First-principles data

| Compound | Symmetry | System | Method | Remark | CBM effective mass [m₀] |
|---|---|---|---|---|---|
| TeP₂O₆Cl₂ | P3̄ | - | rev-vdW-DF2 | - | 2.99 |
| SnPbCs₂GeTe₄ | Cm | - | r2SCAN | - | 0.32 |
| SnHf₃S₈ | P2/m | freestanding sheet, thickness of 2 layers | r2SCAN+rVV10 | - | 0.33 |
| Sr2Y2Cu2SeSTe4 | Amm2 | - | MVS | - | 0.47 |
| PbBrI | P-62m | - | HSE06 | - | 0.27 |
| Mn₂CdBr₆ | P3̄1m | - | rVV10 | doubtful | 2.69 |
| LaAgMo2O8 | I-4 | - | LDA | doubtful | 1.55 |
| Sn₂NbTa₃O₁₂ | P1 | - | r2SCAN+D3(BJ) | doubtful | 1.83 |